First-principles data

| Formula | Symmetry | Functional | Density [g/cm³] | Energy above competing phases [meV/atom] |
|---|---|---|---|---|
| Zr(HF)(HNO3)15(XeF2)12(NO3)Xe3F7 | Cm, #8 | r2SCAN+D4 | 3.24 | 160 |